DFT results

formula & space group & system & functional & surface energy [J/m2] \\
\hline
intermetallic TaW₆(010) slab & Fmmm, No. 69 & 11.2 Å film & EAM (force field) & 2.5 \\